BiInTe (space group Pnma) | DFT-r2SCAN | shear modulus 13 GPa | Young's modulus 32 GPa
HfOZr₂ (space group C2/c) | DFT (LDA) | shear modulus 69 GPa | Young's modulus 181 GPa
Al₉La₅ (space group R-3m) | DFT-r2SCAN | shear modulus 41 GPa | Young's modulus 102 GPa
MgCdSeS (space group Pna21) | DFT-r2SCAN | shear modulus 17 GPa | Young's modulus 47 GPa
infinite-layer CuO₂Sr | DFT-r2SCAN | shear modulus 74 GPa | Young's modulus 185 GPa
CaMg₄Zn₂ (space group I4/mmm) | DFT-r2SCAN | shear modulus 19 GPa | Young's modulus 50 GPa
GaRbSn₃ (space group I4mm) | r2SCAN+rVV10 | shear modulus 17 GPa | Young's modulus 45 GPa
beta-mercury(II) chromate | DFT-r2SCAN | shear modulus 7 GPa | Young's modulus 21 GPa
Ga₁₆O₃₂RhSn₇ (space group Cm) | DFT-r2SCAN | shear modulus 30 GPa | Young's modulus 79 GPa
F₃₀MoO₆Te₆ (space group P-1) | r2SCAN+rVV10 | shear modulus 13 GPa | Young's modulus 31 GPa
spinel manganese gallium oxide | r2SCAN+U | shear modulus 70 GPa | Young's modulus 185 GPa
LaYCu3 (space group Cmcm) | DFT-r2SCAN | shear modulus 15 GPa | Young's modulus 41 GPa
B₂Mg₃Rh₅ (space group P4/mbm) | DFT-r2SCAN | shear modulus 82 GPa | Young's modulus 211 GPa
Ag2CdGeS4 (space group Pmn21) | DFT-r2SCAN | shear modulus 16 GPa | Young's modulus 43 GPa
Na2Se2O7 (space group P-1) | r2SCAN+rVV10 | shear modulus 17 GPa | Young's modulus 44 GPa
Mn₈O₂₉Sr₁₆ (space group P1) | r2SCAN+U | shear modulus 68 GPa | Young's modulus 171 GPa
Rb2MgBr4 (space group I4/mmm) | r2SCAN+rVV10 | shear modulus 9 GPa | Young's modulus 24 GPa
GeMnTe₄Tl₂ (space group I-42m) | r2SCAN+rVV10 | shear modulus 14 GPa | Young's modulus 36 GPa
Bi₂Sc₃Te (space group Cmcm) | r2SCAN+rVV10 | shear modulus 41 GPa | Young's modulus 101 GPa
Zr4SiC3 (space group P63/mmc) | DFT-r2SCAN | shear modulus 134 GPa | Young's modulus 324 GPa
Nb₂C (niobium hemicarbide) (space group P-3m1) | r2SCAN+rVV10 | shear modulus 96 GPa | Young's modulus 254 GPa
LaGe (lanthanum monogermanide) (space group Cmcm) | r2SCAN+rVV10 | shear modulus 39 GPa | Young's modulus 97 GPa
Ba3(UO2)2(As2O7)(AsO4)2 (space group C2/c) | r2SCAN+rVV10 | shear modulus 28 GPa | Young's modulus 72 GPa
GdNaO₄Ti (space group Pbcm) | r2SCAN+U+rVV10 | shear modulus 54 GPa | Young's modulus 140 GPa
GaNOZn (space group Pca2₁) | r2SCAN+rVV10 | shear modulus 72 GPa | Young's modulus 190 GPa
Li₁₃Ni₉O₂₂ (space group P-1) | DFT-r2SCAN | shear modulus 76 GPa | Young's modulus 191 GPa
ordered Hg₀.₂₅Zn₀.₇₅Se (space group P-43m) | DFT (LDA) | shear modulus 25 GPa | Young's modulus 68 GPa
Ba11Sb10 (space group Immm) | r2SCAN+rVV10 | shear modulus 19 GPa | Young's modulus 48 GPa
As₂Cs₂Ni (space group Cmcm) | DFT-r2SCAN | shear modulus 10 GPa | Young's modulus 26 GPa
Ca3Ga2N4 (space group C2/c) | r2SCAN+rVV10 | shear modulus 73 GPa | Young's modulus 183 GPa
Cu₂HgSSe₃Si (space group Cm) | r2SCAN+rVV10 | shear modulus 26 GPa | Young's modulus 70 GPa
hexagonal perovskite Ba₅O₁₅Ta₄ | DFT-r2SCAN | shear modulus 67 GPa | Young's modulus 171 GPa